* SiO2 on GaN(1-100), O atom (bonded to 1 Si at 1.65 Å and 2 Ga at 1.91 to 2.19 Å; 4.8 Å from the defect's centre; 0.8 Å into the amorphous SiO2 from the interface) at an N vacancy (charge +3; 3.4 Å into the GaN from the interface) in a stack: PBEsol ΔSCF on HSE06 geometries (remark: atoms' shifts narrowly missed their lab check; one small model of the interface) final-state (screening) part of the O 1s shift (relative to the same atom without the defect) -0.41 eV